* monoclinic RhSbS3 (space group P21/m), atomically thin sheet, number of layers: 1: HSE06+D3(BJ) ionization potential (IP) 5.5 eV
* rhombohedral Co2PdNi2 (space group R-3m), (10-11) surface, slab thickness = 4.4 Å: r²SCAN total magnetic moment per atom 1.2 μB per atom